DFT results

| compound | case | theory | remark | change in electron barrier height, ΔΦ_B,n (positive = higher EWF) [eV] |
|---|---|---|---|---|
| a Ti vacancy in a stack of amorphous HfO2 between TiN(001) electrodes | 4.2 Å inside the electrode from interface 1, at a site bonded to 6 N, 8.6×10¹³ per cm² | HSE | one site in one model; only its sign was checked against measurements | -0.03 |